Simulation summary

According to LDA, a Cd substitutional on Ga in intermetallic Ti<sub>3</sub>Zn<sub>2</sub>Ga in C2/m (1 out of 6) has an electronic density of states near the Fermi level (within about 0.4 eV) of 0.939 states/eV per atom.

According to r2SCAN, a neutral vacancy on the O sublattice (site 3 of 3) in Eu<sub>2</sub>SO<sub>6</sub> in C2/c (simulation box of 36 atoms) has an electronic density of states near the Fermi level (within about 0.4 eV) of 0.377 states/eV per atom, a spin polarization around the Fermi energy of 100 %, a net spin magnetization integrated over the cell of 50 μ_B and a largest on-site spin moment of 6.224 μ_B.

According to BEEF-vdW, Sr<sub>4</sub>Pt<sub>2</sub>Cu<sub>6</sub>PbAs<sub>7</sub> in Cm (far configuration) has an electronic density of states near the Fermi level (within about 0.4 eV) of 0.374 states/eV per atom.

At the optPBE-vdW level, intermetallic Pd<sub>7</sub>Cu<sub>4</sub>In in P-1 shows an electronic density of states near the Fermi level (within about 0.4 eV) of 0.585 states/eV per atom.

According to PBEsol, Hf<sub>2</sub>Pt<sub>2</sub>Se<sub>5</sub>Te<sub>3</sub> in Pm has an electronic density of states near the Fermi level (within about 0.4 eV) of 0.251 states/eV per atom.

According to LDA, ordered HfSe<sub>1.4</sub>Te<sub>0.6</sub> in P3m1 has an electronic density of states near the Fermi level (within about 0.4 eV) of 0.226 states/eV per atom.

At the r2SCAN level, a P substitutional on S in MoCS in Cmc2<sub>1</sub> (1 out of 12) shows an electronic density of states near the Fermi level (within about 0.4 eV) of 0.239 states/eV per atom.

According to PBEsol, a neutral vacancy on the Si sublattice (site 3 of 6) in Si<sub>8</sub>C<sub>7</sub>Ge in Pmm2 (simulation box of 64 atoms) has an electronic density of states near the Fermi level (within about 0.4 eV) of 0.137 states/eV per atom.

According to PBEsol, a neutral Al-on-Cu antisite in intermetallic IrCu<sub>2</sub>Al<sub>9</sub> in P4/mmm (simulation box of 48 atoms) has an electronic density of states near the Fermi level (within about 0.4 eV) of 0.354 states/eV per atom.

According to rVV10, a Bi substitutional on Sb in Y<sub>2</sub>SbTe in P4/mmm (1 out of 8) (remark: doubtful) has an electronic density of states near the Fermi level (within about 0.4 eV) of 0.386 states/eV per atom.

At the PBEsol level, intermetallic TiNbMoGa in P4mm shows an electronic density of states near the Fermi level (within about 0.4 eV) of 0.522 states/eV per atom.

According to r2SCAN+rVV10, a neutral Ti vacancy in 3R-LiTiS2 in R-3m (52-atom cell) has an electronic density of states near the Fermi level (within about 0.4 eV) of 0.433 states/eV per atom.